{"compound": "film of crystalline Ti₃Zn on a-Al₂O₃", "method": "r2SCAN", "remark": "a learned potential made the glass; this method failed its lab check", "effective workfunction Φ_eff [eV]": 3.867}
{"compound": "film of Rh on a-SiO₂", "method": "r2SCAN", "remark": "a learned potential made the glass", "effective workfunction Φ_eff [eV]": 4.847, "Φm,vac (separated metal slab) [eV]": 4.780, "ideal work of separation with unrelaxed surfaces [J m-2]": 0.756}